fluorinated α-Al2O3(0001), with 15.3 bridging F per nm², surface Al atom (bonded to 3 F and 3 O; 0.8 Å below the surface's top heavy atom; one of 14 alike); r2SCAN on r2SCAN+rVV10 geometries; Bader charge of Al (ground state): 2.53 e; Bader charge of Al (with the core hole, counting its charge): 3.06 e; range of the initial-state Al 2p3/2 shifts over the like atoms (highest less lowest): 0.26 eV